Calculated properties

MACE-MPA-0 (machine-learned potential) gives tetragonal MoNb3W4 (P4mm) a volume per atom of 16.8 Å³/atom.